Q: What does HSE06+D3(BJ) give for neutral V$_{\mathrm{Sc}}$ in monoclinic MgSc$_{2}$Br$_{6}$ [C2/m, monoclinic] (cell size N$_{atoms}$ = 27)?
A: The DOS near E$_{F}$ (about ±0.4 eV) is 0.287 states/eV per atom.